With ωB97M-V//ωB97X-D3(BJ), we obtain for gaseous GaMeF2 (name: difluoro(methyl)gallium) an IP_vert of 12.22 eV.
Calculations on gaseous TaF3 (name: tantalum trifluoride) with B2GP-PLYP-D3(BJ)//ωB97X-D3(BJ) (remark: not checked against measurements) yield an IP_vert of 8.29 eV, an adiabatic ionisation potential (AIP) of 8.19 eV, an electron affinity (vertical) of 0.39 eV, an adiabatic electron affinity EA_ad of 0.73 eV and a vertical photodetachment energy of the anion of 1.35 eV.
Calculations on gaseous MoH2Cl4 (name: tetrachlorodihydridomolybdenum) with B2GP-PLYP-D3(BJ)//ωB97X-D3(BJ) (remark: not checked against measurements; the neutral has a lower form) yield an IP_vert of 10.05 eV, an adiabatic ionization potential (cation consists of loosely bound fragments) of 7.10 eV, an electron affinity (vertical) of 3.23 eV and an EA (adiabatic, to the rearranged anion) of 3.79 eV.
With r2SCAN-D4//ωB97X-D3(BJ), we obtain for gaseous Cu(OEt) (name: ethoxocopper) (remark: not checked against measurements) an IP_vert of 8.18 eV, an adiabatic ionisation potential (AIP) of 8.08 eV, an electron affinity (vertical) of 1.16 eV, an adiabatic electron affinity EA_ad of 1.23 eV and a vertical photodetachment energy of the anion of 1.38 eV.
With B2GP-PLYP-D3(BJ)//ωB97X-D3(BJ), we obtain for gaseous NbO2(OH) (name: hydroxodioxoniobium) (remark: not checked against measurements; spin-contaminated) an IP_vert of 10.91 eV.
With ωB97M-V//ωB97X-D3(BJ), we obtain for gaseous CoH(CO)4 (name: tetracarbonylhydridocobalt) (remark: not checked against measurements; the double hybrid and the other functionals disagree) an IP_vert of 8.53 eV and an EA (adiabatic, to the rearranged anion) of 0.36 eV.
With PBE0-D3(BJ)//ωB97X-D3(BJ), we obtain for gaseous SiOI (name: iodooxosilicon) (remark: not checked against measurements) an IP_vert of 9.56 eV, an electron affinity (vertical) of 2.62 eV, an adiabatic electron affinity EA_ad of 3.20 eV and a vertical photodetachment energy of the anion of 3.50 eV.
Calculations on gaseous ZnCp2 (name: bis(cyclopentadienyl)zinc) with B2GP-PLYP-D3(BJ)//ωB97X-D3(BJ) (remark: not checked against measurements) yield an IP_vert of 7.74 eV, an adiabatic ionisation potential (AIP) of 7.49 eV, an EA (adiabatic, to the rearranged anion) of 0.52 eV and a vertical detachment energy (VDE) of the structurally rearranged anion of 1.78 eV.
Calculations on gaseous GeMe3(NEtMe) (name: (ethylmethylamino)trimethylgermane) with ωB97M-V//ωB97X-D3(BJ) (remark: not checked against measurements) yield an IP_vert of 7.66 eV and an adiabatic ionisation potential (AIP) of 7.14 eV.
With r2SCAN-D4//ωB97X-D3(BJ), we obtain for gaseous Sc(NH2)2 (name: diamidoscandium) (remark: not checked against measurements) an IP_vert of 5.74 eV, an adiabatic ionisation potential (AIP) of 5.63 eV, an electron affinity (vertical) of 0.42 eV, an adiabatic electron affinity EA_ad of 0.47 eV and a vertical photodetachment energy of the anion of 0.46 eV.
Calculations on gaseous SnCl3(OSiMe3) (name: trichloro(trimethylsiloxo)tin) with B2GP-PLYP-D3(BJ)//ωB97X-D3(BJ) (remark: not checked against measurements) yield an IP_vert of 10.37 eV, an adiabatic ionisation potential (AIP) of 9.30 eV, an electron affinity (vertical) of 0.96 eV, an adiabatic electron affinity EA_ad of 2.28 eV and a vertical photodetachment energy of the anion of 3.63 eV.
Calculations on gaseous CaF (name: calcium monofluoride) with r2SCAN-D4//ωB97X-D3(BJ) (remark: not checked against measurements) yield an IP_vert of 5.78 eV, an adiabatic ionisation potential (AIP) of 5.70 eV, an electron affinity (vertical) of 0.82 eV, an adiabatic electron affinity EA_ad of 0.83 eV and a vertical photodetachment energy of the anion of 0.87 eV.
With PBE0-D3(BJ)//ωB97X-D3(BJ), we obtain for gaseous AlHEt2 (name: diethylhydridoaluminium) an IP_vert of 8.96 eV and an adiabatic ionisation potential (AIP) of 8.34 eV.
Calculations on gaseous CdO (name: cadmium monoxide) with r2SCAN-D4//ωB97X-D3(BJ) (remark: not checked against measurements; the neutral has a lower form) yield an IP_vert of 8.63 eV, an adiabatic ionisation potential (AIP) of 8.60 eV and an adiabatic electron affinity EA_ad of 2.16 eV.
Calculations on gaseous Ga(O2CH)2 (name: bis(formato)gallium) with ωB97M-V//ωB97X-D3(BJ) (remark: not checked against measurements) yield an IP_vert of 8.67 eV, an adiabatic ionisation potential (AIP) of 7.09 eV, an electron affinity (vertical) of 1.56 eV, an EA (adiabatic, to the rearranged anion) of 2.69 eV and a vertical detachment energy (VDE) of the structurally rearranged anion of 3.80 eV.
With B2GP-PLYP-D3(BJ)//ωB97X-D3(BJ), we obtain for gaseous HfCl3(Me-amd) (name: trichloro(N,N'-dimethylacetamidinato)hafnium) (remark: not checked against measurements) an IP_vert of 8.74 eV, an adiabatic ionisation potential (AIP) of 8.36 eV, an electron affinity (vertical) of 0.01 eV, an adiabatic electron affinity EA_ad of 0.52 eV and a vertical photodetachment energy of the anion of 1.63 eV.